* an O vacancy in amorphous In-Ga-Zn oxide (In:Ga:Zn = 2:1:2), mean over sites, Fermi level at the conduction band minimum, against ½O2: DFT (r2SCAN) (remark: a learned potential made the glass; not checked against measurements; some of its traps are shallow in r2SCAN, and may ionise in a larger cell) formation energy in charge state 0 3.67 eV
* AlCp adsorbed on Al/Co-terminated CoAl(110): rev-vdW-DF2 (remark: this method missed its lab check) formation energy (against AlCp(g)) -3.00 eV, ΔE_f (vs. Al(s), CH4(g), H2(g)) 3.72 eV
* Si(CH3)2(N(C(CH3)(NCH(CH3)2))(CH(CH3)2)) adsorbed on Cu(111): rev-vdW-DF2 (remark: this method missed its lab check) formation energy ΔE_f with respect to gaseous CH4, NH3, SiH4 and H2 5.83 eV
* cyclo[CCCHCHCHCH] adsorbed on Mo(321): r2SCAN+rVV10//rev-vdW-DF2 (remark: the same calculation in rev-vdW-DF2 missed its lab check) ΔE_form (ref. CH4(g) and H2(g)) 5.36 eV
* CCHCHCHCCHC adsorbed on Rh(111): rev-vdW-DF2 (remark: this method missed its lab check) ΔE_form (ref. CH4(g) and H2(g)) 6.67 eV
* Co(CH3CH(CH2)NC(CH3)NCH(CH3)CH3)* on Co(0001): RPBE//rev-vdW-DF2 (remark: the same calculation in rev-vdW-DF2 missed its lab check) formation energy taking Co(s), CH4(g), NH3(g) and H2(g) as the reference states 10.43 eV
* interstitial fluorine in amorphous indium gallium zinc oxide (In:Ga:Zn = 10:1:1), site of a twofold-coordinated fluoride anion at charge -1, F–In distances of 2.14 and 2.17 Å, Fermi energy at the conduction band edge, with respect to ½F2: DFT (r2SCAN) (remark: a learned potential made the glass; not checked against measurements; one site in one model) formation energy in charge state -1 -2.61 eV
* SiClF* on Ni/Si-terminated NiSi(111): r2SCAN+rVV10//rev-vdW-DF2 (remark: the same calculation in rev-vdW-DF2 missed its lab check; some starts fell apart, so it may be short-lived) formation energy ΔE_f with respect to gaseous HF, SiH4, HCl and H2 -3.05 eV
* O_i defect in amorphous In-Zn oxide, cation ratio In:Zn = 5:1, where, in charge state 0, a peroxide bond joins an O with 2.16 and 2.24 Å bonds to In and an O with 2.16 and 2.28 Å bonds to In, E_F at the conduction band bottom, referenced to half the energy of O2: DD-PBE0 (remark: a learned potential made the glass; not checked against measurements, and a related check on crystals missed; a single hole may be bound too weakly; one site in one model; includes a lasting rearrangement of the glass) formation energy in charge state -1 0.42 eV
* one F atom replacing one O atom in amorphous In-Ga-Zn oxide (In:Ga:Zn atomic ratio 1:3:2), on a threefold O site with Ga (1.84, 1.85 Å) and Zn (1.99 Å) neighbors in the defect-free host, Fermi energy at the conduction band edge, with respect to ½F2 and ½O2: hybrid DFT (HSE06) (remark: a learned potential made the glass; not checked against measurements; one site in one model; the ion has left its site, so it's more like an interstitial near a neutral vacancy) formation energy in charge state -1 0.43 eV
* interstitial F in amorphous In-Ga-Zn oxide (In:Ga:Zn = 1:3:6), at a site where it rests at charge -1 as a fluoride ion, with F bonded to In at 2.13 Å, In at 2.21 Å, Fermi level at the conduction band minimum, against ½F2: HISS (remark: a learned potential made the glass; not checked against measurements; one site in one model) formation energy in charge state -1 -4.91 eV
* fluorine substituting for oxygen in amorphous indium gallium oxide with In:Ga = 1:1, O site, d(O–Ga) = 1.82, 2.01 Å and d(O–In) = 2.16, 2.20 Å in the defect-free cell, E_F = E_CBM, chemical potentials from ½F2 and ½O2: DFT (r2SCAN) (remark: a learned potential made the glass; not checked against measurements; one site in one model) formation energy in charge state +1 -1.15 eV
* SiH3SiH2SiH2 on the Sc/Si-terminated ScSi(010) surface (c < a < b setting): optB88-vdW//rev-vdW-DF2 (remark: the same calculation in rev-vdW-DF2 missed its lab check; the program warned about an electronic state) ΔE_form (ref. SiH4(g) and H2(g)) -1.98 eV
* CHCNCH adsorbed on Al/Ir-terminated IrAl(110): RPBE//rev-vdW-DF2 (remark: the same calculation in rev-vdW-DF2 missed its lab check) formation energy (gas-phase references: CH4, NH3, H2) 5.91 eV
* F on O's site in amorphous Ga2O3, at an O site originally bonded to Ga at 1.79 Å, Ga at 1.86 Å, Ga at 1.98 Å, Fermi level at the conduction band minimum, against ½F2 and ½O2: HSE06 (relaxed in HSE06) (remark: a learned potential made the glass; not checked against measurements; one site in one model; the ion has left its site, so it's more like an interstitial near a neutral vacancy) formation energy in charge state -1 0.54 eV
* water interstitial (H2O or 2 OH) in a-InGaZnO4 (low density, 4.75 g cm⁻³), at a site beside a void where it rests at charge 0 as two hydroxyls, with O bonded to Zn at 2.08 Å, Zn at 2.13 Å, Zn at 2.16 Å, and O bonded to Zn at 1.99 Å, In at 2.12 Å, Fermi level at the conduction band minimum, against water vapour: HSE06 (relaxed in HSE06) (remark: a learned potential made the glass; not checked against measurements, and a related check on crystals missed; without dispersion; one site in one model) formation energy in charge state 0 -2.34 eV
* interstitial Cl in amorphous In-Ga-Zn oxide (In:Ga:Zn = 1:4:1), at a site where it rests at charge -1 as a chloride ion, with Cl bonded to Ga at 2.32 Å, In at 2.61 Å, Fermi level at the conduction band minimum, against ½Cl2: HISS (remark: a learned potential made the glass; not checked against measurements; one site in one model; includes a lasting rearrangement of the glass) formation energy in charge state -1 -2.27 eV
* SiH2OC(CH3)(CHC(CH3)(O)) adsorbed on Ir(211): r2SCAN+rVV10//rev-vdW-DF2 (remark: the same calculation in rev-vdW-DF2 missed its lab check; a pose with a barely broken bond is lower; some starts fell apart, so it may be short-lived) formation energy ΔE_f with respect to gaseous CH4, H2O, SiH4 and H2 1.59 eV
* oxygen vacancy (V_O) close to the interface between amorphous Al2O3 and amorphous InGa3Zn2O8, distance to interface 2 = 4.0 Å, in a-Al2O3, Al coordination number 3, E_F − E_VBM(a-InGa3Zn2O8) = 0, μ from the O2 molecule: hybrid DFT (HSE06) (remark: one site in one model; the defect moves or rebonds away from this site; a lower structure may be missing; not checked against measurements) defect formation energy in charge state +2 -2.60 eV
* SiBr3 surface species on C54-TiSi2(131) with Si and Ti in the outermost layer (axis lengths a < b < c): optB88-vdW//rev-vdW-DF2 (remark: the same calculation in rev-vdW-DF2 missed its lab check; some starts fell apart, so it may be short-lived) formation energy (gas-phase references: HBr, SiH4, H2) -4.80 eV
* CH3C(CH)(CH3)NH2/Ru(0001) adsorption system: r2SCAN+rVV10//rev-vdW-DF2 (remark: the same calculation in rev-vdW-DF2 missed its lab check) formation energy (gas-phase references: CH4, NH3, H2) 1.95 eV
* Ni(dmap) adsorbed on Ni-terminated δ-Ni2Si(100) (axes b < a < c), dmap: 1-dimethylamino-2-propoxide: RPBE//rev-vdW-DF2 (remark: the same calculation in rev-vdW-DF2 missed its lab check) energy of formation from Ni(s), CH4(g), H2O(g), NH3(g) and H2(g) 5.10 eV
* Nb(cyclo[CCHCHCHCH]) adsorbed on Si-terminated NbSi2(10-12): r2SCAN+rVV10//rev-vdW-DF2 (remark: the same calculation in rev-vdW-DF2 missed its lab check) ΔE_f (vs. Nb(s), CH4(g), H2(g)) 4.38 eV
* cyclo[CH2CH2CH2CH2CH] adsorbed on Ru/Si-terminated CsCl-type RuSi(110): rev-vdW-DF2 (remark: this method missed its lab check) ΔE_form (ref. CH4(g) and H2(g)) 3.72 eV